Calculated properties

crystal	symmetry	case	functional	remark	result
S2I2O11	P21/c	F on the O site (F_O), 4e (0.08, 0.67, 0.68)	r²SCAN+rVV10 with HSE06 band edges	-	(+/-) transition level above the valence band 2.82 eV; (+/-) transition level below the conduction band 1.51 eV
B8 MgTe	-	O on the Te site (O_Te)	r²SCAN+rVV10 with HSE06 band edges	-	(+/0) donor level above the valence band 0.13 eV; (+/0) donor level below the conduction band 1.38 eV
CuGaTeS	Cc	vanadium on the Cu site	r²SCAN with HSE06 band edges	-	(2+/+) double donor level above the valence band 0.21 eV; (2+/+) double donor level below the conduction band 1.41 eV; (+/0) donor level above the valence band 1.37 eV; (+/0) donor level below the conduction band 0.26 eV
double perovskite La2ZnPtO6	-	La antisite on the Pt site (La_Pt)	hybrid DFT (HSE06)	further charges may be stable	(0/-) acceptor level above the valence band 0.37 eV; (0/-) acceptor level below the conduction band 2.97 eV
Ag2MgSiSe3S	Cm	F on the S site (F_S)	hybrid DFT (HSE06)	-	(+/-) transition level above the valence band 1.32 eV; (+/-) transition level below the conduction band 0.58 eV
rubidium silver selenide RbAgSe4	P212121	Ag vacancy (V_Ag)	r²SCAN+rVV10 with HSE06 band edges	From another starting structure this defect rearranged the whole cell, so a lower form exists, its energies are upper limits, and its levels may be wrong	(+/0) donor level above the valence band 0.23 eV; (+/0) donor level below the conduction band 1.72 eV; (0/-) acceptor level above the valence band 0.57 eV; (0/-) acceptor level below the conduction band 1.37 eV
rubidium terbium yttrium oxide Rb2TbYO4	P-3m1	Zr on the Y site (Zr_Y)	r²SCAN with HSE06 band edges	further charges may be stable; 4f levels left out	(+/0) donor level above the valence band 4.45 eV; (+/0) donor level below the conduction band 0.86 eV
Li6NBr3	Ibca	C on N's site, site 8a at 0 0 0	r²SCAN with HSE06 band edges	-	(+/0) donor level above the valence band 1.23 eV; (+/0) donor level below the conduction band 2.25 eV; (0/-) acceptor level above the valence band 2.60 eV; (0/-) acceptor level below the conduction band 0.88 eV
beta-Ga2O3	C2/m	F–F complex (F_O–F_O)	DFT (r2SCAN)	at or just beyond a band edge in HSE06	(2+/0) transition level above the valence band 3.36 eV
alpha-Al2O3	R-3c	Zr–Ti complex (Zr_Al–Ti_Al)	DFT (r2SCAN)	-	(2+/+) double donor level above the valence band 3.05 eV; (+/0) donor level above the valence band 4.19 eV; (0/-) acceptor level above the valence band 5.53 eV; (-/2-) double acceptor level above the valence band 6.91 eV
As2SO6	P21212	Cr on the As site (Cr_As)	r²SCAN+rVV10 with HSE06 band edges	-	(-/3-) transition level above the valence band 4.66 eV; (-/3-) transition level below the conduction band 1.14 eV
InTe	R-3m	Sb on Te's site	r²SCAN+rVV10 with HSE06 band edges	-	(0/-) acceptor level above the valence band 0.03 eV; (0/-) acceptor level below the conduction band 0.93 eV